Computed values

[rev-vdW-DF2//r²SCAN+rVV10] Si(100)-(2×1):H with one H per dimer atom, reaction Si-H* + TiBr4 → Si-TiBr3* + HBr, A = 1.18 nm² per cell (remark: r2SCAN+rVV10 missed its lab check on barriers): ETS − EIS, with the adsorbed state as initial state (IS) = 1.57 eV, apparent activation energy relative to the separated reactants = 1.20 eV
[rev-vdW-DF2//r²SCAN+rVV10] α-cristobalite SiO2(101) with 4.9 single silanols per nm², etch step (*O)3SiBr + HCl(g) → (*O)3SiCl + HBr(g) (HCl replacing Br), 1.63 nm² cell (remark: r2SCAN+rVV10 missed its lab check on barriers): E(TS) − E(adsorbed reactants) = 1.85 eV, ETS (relative to separated reactants) = 1.43 eV, reverse activation energy relative to the adsorbed products = 1.75 eV
[RPBE//r²SCAN+rVV10] bare TiN(100), reaction SiH3(NSi2H6) → SiH2(NSi2H6)* + H*, 1.16 nm² cell (remark: r2SCAN+rVV10 missed its lab check on barriers): ETS − EIS, with the adsorbed state as initial state (IS) = 1.10 eV, apparent activation energy relative to the separated reactants = 1.29 eV
[RPBE//r²SCAN+rVV10] chlorine-passivated germanium (110) surface, reaction SiCl2(g) + Cl* → SiCl3* (insertion in a surface bond) at a surface Ge atom, A = 1.36 nm² per surface cell (remark: not checked against measurements; includes the strain of a crowded layer): surface reaction barrier from the adsorbed reactant, E_act = 0.88 eV, TS energy vs. separated reactants = 1.03 eV, reverse barrier = 1.66 eV, overall kinetic barrier (largest cumulative energy climb between any state and a later one) = 1.03 eV
[r²SCAN+rVV10] Si₀.₅Ge₀.₅(100) 2×1 with a single H bonded to each dimer atom, etch step (*Si)2(*SiH)GeH + H2O(g) → (*Si)(*SiH)GeH(OH) + *SiH (H2O breaking the Ge-Si back bond), initial first coordination shell of one Ge: H at 1.54 Å and Si at 2.40, 2.41, 2.44 Å, in-plane cell area 1.22 nm² (remark: this method missed its lab check on barriers; one random arrangement of the alloy): forward activation barrier starting from the adsorbed reactant = 1.84 eV, ETS relative to the separated reactants = 1.59 eV, reverse barrier = 0.95 eV, overall barrier height, max(Ej − Ei) for state j after state i = 1.84 eV
[rev-vdW-DF2//r²SCAN+rVV10] Mo(110) clean surface, reaction NH3 → NH2* + H* (dissociative adsorption), A = 1.12 nm² per surface cell (remark: r2SCAN+rVV10 missed its lab check on barriers): surface reaction barrier from the adsorbed reactant, E_act = 0.76 eV, TS energy vs. separated reactants = -0.36 eV, reverse barrier = 1.50 eV
[r²SCAN+rVV10] amorphous MoO₃ with 4.1 × 10¹⁴ OH/cm² (model of Mo native oxide), reaction MoOCl4 → MoOCl3* + Cl*, A = 1.46 nm² per cell (remark: this method missed its lab check on barriers; from a constrained structure, not a true saddle; one patch of a glass that a learned potential made): ETS − EIS, with the adsorbed state as initial state (IS) = 0.64 eV, apparent activation energy relative to the separated reactants = -0.31 eV
[optB88-vdW//r²SCAN+rVV10] amorphous HfO₂ surface with an OH density of 6.7 nm⁻², reaction O-H* + Hf(OtBu)4 → O-Hf(OtBu)3* + tBuOH (Hf(OtBu)4 = tetrakis(tert-butoxo)hafnium), A = 2.39 nm² per cell (remark: r2SCAN+rVV10 missed its lab check on barriers; one patch of a glass that a learned potential made): ETS − EIS, with the adsorbed state as initial state (IS) = 0.39 eV, apparent activation energy relative to the separated reactants = -2.05 eV
[HSE06-D3(BJ)//r²SCAN+rVV10] non-crystalline Si₃N₄ with 4.3 surface NH₂ and 4.3 surface NH per square nanometer, reaction NH2* + pyrrole → NC4H4* + NH3, A = 1.16 nm² per cell (remark: r2SCAN+rVV10 missed its lab check on barriers; its edge-sharing tetrahedra may be unusually reactive; one patch of a glass that a learned potential made; the slab has a lower form): ETS − EIS, with the adsorbed state as initial state (IS) = 1.65 eV, apparent activation energy relative to the separated reactants = 0.79 eV
[HSE06-D3(BJ)//r²SCAN+rVV10] hydroxylated β-Ga₂O₃(010) surface (5.8 terminal OH nm⁻², 5.8 bridging OH nm⁻²), reaction O-H* + O-Sn(NMe2)3* → (O)2Sn(NMe2)2* + HNMe2 (later ligand exchange; following O-H* + Sn(NMe2)4 → O-Sn(NMe2)3* + HNMe2; the grafted Sn is bonded to one O and one OH of the surface), A = 1.37 nm² per surface cell (remark: r2SCAN+rVV10 missed its lab check on barriers; a higher saddle may lie on the way): barrier height with respect to the start of the path = 0.26 eV, reverse activation energy from the adsorbed products = 0.40 eV, effective energy barrier including the desorption step (largest climb from any state to any later state) = 1.52 eV
[optB88-vdW//r²SCAN+rVV10] bare Cu(111), reaction CF3C2H4SH → C3H4F3S* + H* (by C-H scission), 0.88 nm² cell (remark: r2SCAN+rVV10 missed its lab check on barriers): ETS − EIS, with the adsorbed state as initial state (IS) = 1.58 eV, apparent activation energy relative to the separated reactants = 0.75 eV
[ωB97M-V//r²SCAN+rVV10 with a CCSD(T) cluster correction] otherwise hydrogen-terminated Si(001) 2x1 surface, reaction B2H6(g) → BH3* + BH3(g) (dissociative adsorption; one BH3 stays on the C atom) at the two atoms of one dimer (bare Si and bare C), A = 2.36 nm² per surface cell (remark: r2SCAN+rVV10 missed its lab check on barriers; the saddle covers only part of the step): surface reaction barrier from the adsorbed reactant, E_act = 0.24 eV, TS energy vs. separated reactants = 0.03 eV, effective energy barrier including the desorption step (largest climb from any state to any later state) = 0.43 eV